Simulation summary

CuPS₃ (No. 136), substitutional Si on the P site (Si(P)), sublattice concentration 1/8 by r²SCAN -> substitution energy -1.1 eV